Calculations on an Al substitutional on Si (next to 8 Mo and 2 Si) in tetragonal pentamolybdenum trisilicide (1 in 18) with DFT-r2SCAN yield a substitutional energy of 0.53 eV.

With TPSS, we obtain for a Ga substitutional on In in cubic AgInSn (F-43m) (1 in 8) (remark: doubtful: it includes the strain energy of another functional's geometry) a substitutional energy of 0.14 eV.

Calculations on K substituting for Sr in SrAuP (P213) (1 in 8) with DFT-PBEsol yield a substitutional energy of 1.65 eV.

With BEEF-vdW, we obtain for a Ta substitutional on Hf in orthorhombic TlCuHfS3 (Cmcm) (1 in 6) (remark: doubtful: it includes the strain energy of another functional's geometry) a substitutional energy of 2.58 eV.

With DFT-HSE06, we obtain for a Sb substitutional on vanadium (12-fold site) in tetragonal V5S4 (I4/m) (1 in 15) a substitutional energy of 5.13 eV.

With DFT-PBEsol, we obtain for a Cl substitutional on I (site 2 of 2) in orthorhombic InSnI3 (Cmcm) (1 in 18) a substitutional energy of -0.38 eV.

Calculations on a Zn substitutional on Al in orthorhombic In2AlBP4 (Amm2) (1 in 4) with DFT-PBEsol yield a substitutional energy of 1.08 eV.

With PET-OMat-S (machine-learned potential), we obtain for a C substitutional on B in hexagonal ZrCo3B2 (P6/mmm) (1 in 12) a substitutional energy of 1.21 eV.